DFT results

Task: estimate the hybrid DFT (HSE06) result for a Ga atom occupying a Tc lattice site in SrTcO3 (strontium technetium oxide) (space group C2/m, #12) (sublattice concentration 1/6).
Answer: substitutional energy 1.69 eV

Q: What does r2SCAN+SOC give for the (1 1 0) CsRbTe₃ surface (space group Cmc2₁) (13.7 Å thick film) (remark: doubtful: it includes the strain energy of another functional's geometry)?
A: The specific surface energy is 0.16 J m⁻².

Q: What does DFT (r2SCAN) give for a neutral Ga-on-Mn antisite (GaMn) in MnCo₃Ga₂ (space group Cmmm) (calculated in a cell of 24 atoms)?
A: The average outward movement of the atoms coordinating the defect site is 0.005 Å and the displacement d_max of the most displaced host atom is 0.056 Å.

Task: estimate the HISS result for the (100) surface of B2NP (space group P-4m2) (10.1 Å film).
Answer: ionisation energy 5.71 eV

Task: estimate the hybrid DFT (HSE06) result for a Li dopant on an Al site (LiAl) in AlN (1 in every 36 substituted) (remark: doubtful: it includes the strain energy of another functional's geometry).
Answer: substitutional energy 6.75 eV

Q: What does DFT (PBEsol) give for an Au dopant on a Co site (AuCo) in Fe₇Co (space group Fmmm) (1 in every 4 substituted) (remark: doubtful)?
A: The substitutional energy is 1.33 eV.

Q: What does DFT (LDA) give for the (010) surface of CaNiAl (space group Pbcm) (11.2 Å film) (remark: doubtful: it includes the strain energy of another functional's geometry)?
A: The specific surface energy is 1.63 J m⁻².

Q: What does HSE12s give for Ti₂CSn (space group C2/m)?
A: The computed E_gap is 0.00 eV.

Task: estimate the hybrid DFT (HSE06) result for FeNb2TeS5 (space group Cm).
Answer: highest spin moment of any atom 2.625 μ_B

Task: estimate the hybrid DFT (HSE06) result for the (11-20) CsNaHgF₆ surface (space group P312) (11.8 Å thick film) (remark: doubtful: the cells may differ in a second way, such as a distortion that only some of them made, so their differences needn't come from the stated change).
Answer: computed E_gap 0.30 eV

Task: estimate the r2SCAN+D3(BJ) result for a neutral In vacancy (site 4 of 4) in In4Se3S (space group R3m) (32-atom cell).
Answer: average outward movement of the atoms coordinating the defect site -0.339 Å and displacement d_max of the most displaced host atom 1.603 Å

Task: estimate the DFT (PBEsol) result for the (10-10) surface of ScRhAs (space group P-62m) (17.0 Å film).
Answer: workfunction 3.55 eV

Task: estimate the SevenNet-0 (machine-learned potential) result for neutral interstitial O (Oᵢ) in Cd₂Zn₂SeTe₃ (space group Pm) (32-atom cell, chemical potentials of the pure elements).
Answer: formation energy E_f -0.33 eV

Task: estimate the hybrid DFT (HSE06) result for an In dopant on a Zn site (InZn) (next to 3 Hf, 8 Ni and 3 Zn) in HfNi₃Zn₂ (space group P-3m1) (1 in every 12 substituted) (remark: doubtful).
Answer: substitutional energy 0.16 eV

Task: estimate the r2SCAN+D4 result for ZnBi2F8 (space group C2/m).
Answer: computed largest energy gap near the Fermi level 5.219 eV and computed energy separation between the highest filled and lowest empty states 5.219 eV

Q: What does DFT (LDA) give for Sr₂Pd₂Zn₃ (space group C2/m) (remark: doubtful: it includes the strain energy of another functional's geometry)?
A: The E_form is -0.47 eV/atom.

Task: estimate the hybrid DFT (HSE06) result for a neutral Nb-on-Ti antisite (NbTi) (site 1 of 3) in NbTi₃O₈ (space group Pmm2) (calculated in a cell of 24 atoms).
Answer: electronic DOS in a window of about ±0.4 eV centered on the Fermi energy 0.326 states/eV per atom

Q: What does hybrid DFT (HSE06) give for the (100) surface of Ag4Cu3 (space group I4mm) (7.1 Å film) (remark: doubtful)?
A: The electronic DOS in a window of about ±0.2 eV centered on the Fermi energy is 0.235 states/eV per atom.

Task: estimate the DFT (r2SCAN) result for neutral interstitial H (Hᵢ) in PdCu₄In (space group F-43m) (calculated in a cell of 24 atoms).
Answer: displacement d_max of the most displaced host atom 0.178 Å

Task: estimate the DFT (r2SCAN) result for MoPt₂ (space group Immm).
Answer: E_form -0.39 eV/atom

Q: What does SevenNet-l3i5 (machine-learned potential) give for the (1 1 0) Y₅Ir₄Ni surface (space group P4/mmm) (7.1 Å thick film)?
A: The specific surface energy is 0.85 J m⁻².

Task: estimate the MACE-MPA-0 (machine-learned potential) result for Ni₃Zn₃Ga (space group R-3m).
Answer: bulk modulus K 120 GPa

Task: estimate the DFT (r2SCAN) result for a Si dopant on a Sn site (SiSn) in SnGe₃ (space group R-3m) (1 in every 8 substituted).
Answer: substitutional energy 0.04 eV

Q: What does DFT (r2SCAN) give for a neutral Mg vacancy (VMg) in Mg₂Zr₂Ti (space group I4/mmm) (calculated in a cell of 65 atoms)?
A: The electronic DOS in a window of about ±0.4 eV centered on the Fermi energy is 0.720 states/eV per atom.

Task: estimate the hybrid DFT (HSE06) result for the (1 1 0) PdHg surface (space group P2₁3) (11.0 Å thick film).
Answer: computed E_gap 0.00 eV

Task: estimate the DD-RSH-CAM result for a vanadium dopant on a Se site in Li₄SeO₅ (space group C2/c) (1 in every 4 substituted).
Answer: computed energy separation between the highest filled and lowest empty states 4.540 eV, M_tot per cell 1 μ_B and highest spin moment of any atom 0.702 μ_B

Q: What does rVV10 give for a sheet of SrS₂O₆ (space group R3) (layer count 1)?
A: The electron affinity χ is 2.80 eV.

Task: estimate the DFT (PBEsol) result for the (1 0 0) InTeS surface (space group Cmcm) (7.8 Å thick film) (remark: doubtful).
Answer: electronic DOS in a window of about ±0.2 eV centered on the Fermi energy 0.362 states/eV per atom

Q: What does DFT (PBEsol) give for the (1 1 0) IrGe surface (space group Pnma) (7.5 Å thick film)?
A: The electronic DOS in a window of about ±0.2 eV centered on the Fermi energy is 0.552 states/eV per atom.

Q: What does DFT (PBEsol) give for the (001) surface of UPb2TeO8 (space group P21/c) (11.9 Å film)?
A: The electron affinity χ is 4.10 eV.

Q: What does DFT (r2SCAN) give for the (1 1 0) K₃BAs₂ surface (space group C2/c) (19.0 Å thick film)?
A: The ionisation energy is 2.98 eV.

Task: estimate the PET-MAD-S 1.6 (machine-learned potential) result for the (0 1 0) CdHg₂SeTe₂ surface (space group Cmc2₁) (7.8 Å thick film).
Answer: specific surface energy 0.20 J m⁻²